DFT results

crystal, space group, system, method, remark, result
Au3 Cu2, R-3m, "Pt_{Au} (next to 9 Au and 3 Cu), 1-in-21 replacement", DFT-PBEsol, -, density of states within about 0.4 eV of the Fermi level 0.311 states/eV per atom
double perovskite Sr2LuNbO6, -, -, SOGGA, doubtful: it includes the strain energy of another functional's geometry, energy of formation -3.15 eV per atom